Computed values

CrFe3 (Pm-3m) was studied in OFR2, where its cell volume per atom equals 10.8 Å³ per atom.